Task: estimate the ωB97X-D3(BJ) result for the first-order saddle point on the gas-phase ligand-exchange pathway from Ni(CH₂CHCH₂)₂ + GeH₄ to NiH(CH₂CHCH₂) + GeH₃CH₂CHCH₂ (singlet PES).
Answer: Ge-C distance (forming bond) 2.19 Å and Ge-C Mayer bond order (forming bond) 0.67